| formula | symmetry | case | theory | remark | result |
|---|---|---|---|---|---|
| AlCu3 | No. 194 | - | HSE06 hybrid DFT | - | theoretical band gap 0.00 eV |
| Ni5Mo | No. 65 | - | HSE06 hybrid DFT | without LO-TO splitting | ω_max(Γ) 275 cm⁻¹ |
| Ru4ZrSi3 | No. 123 | - | TM | - | ΔH_f -0.79 eV per atom |
| sodium nitrate | No. 155 | - | SevenNet-0 (machine-learned potential) | - | frequency of the lowest Γ-point optical mode (negative values denote imaginary frequencies) 56.88 cm⁻¹ |
| Mn4Fe | No. 87 | at 4 GPa | GGA-PBEsol | - | density of states within about 0.4 eV of the Fermi energy 1.242 states/eV per atom; maximum zone-centre phonon frequency ω_max of the modelled cell 299.2 cm⁻¹; largest single-site spin moment (m_max) 1.212 μ_B |
| Ba3Si5 | No. 189 | - | HSE06 hybrid DFT | - | volume per atom 28.3 Å3/atom |
| NbTiMg2O6 | No. 146 | - | MACE-MPA-0 (machine-learned potential) | - | ΔH_f -2.88 eV per atom |
| Mg3InGaO6 | R3m | - | GGA-PBEsol | - | theoretical direct band gap 2.247 eV |
| Zn4SSeTe2 | No. 160 | - | rMS-RPBEl | - | electron effective mass 0.13 mₑ |
| Ru3LaB2 | No. 191 | - | DFT-LDA | - | density of states within about 0.2 eV of the Fermi energy 0.678 states/eV per atom |
| SnTiCaO5 | No. 15 | - | MACE-MPA-0 (machine-learned potential) | doubtful: it relaxed to a cell whose proportions differ from the given one's by over 8% | maximum zone-centre phonon frequency ω_max of the modelled cell 744.2 cm⁻¹ |
| In5N3P2 | No. 166 | - | PET-OMat-S (machine-learned potential) | - | ΔH_f 0.28 eV per atom |
| CuGeF6 | No. 2 | under biaxial strain of -1.5% in the (001) plane | r2SCAN meta-GGA | - | frequency of the lowest Γ-point optical mode (negative values denote imaginary frequencies) 125.4 cm⁻¹ |
| Cr5Ti | No. 12 | biaxially strained by -2.4% in the (010) plane, cell otherwise fixed | TASK | - | density of states within about 0.2 eV of the Fermi energy 0.563 states/eV per atom |
| BiCu2LiS4 | No. 121 | under biaxial strain of -1.5% in the (001) plane | HSE06 hybrid DFT | without LO-TO splitting | ω_max(Γ) 402 cm⁻¹ |
| AlPtO2 | No. 166 | - | HSE06 hybrid DFT | - | theoretical band gap 0.00 eV |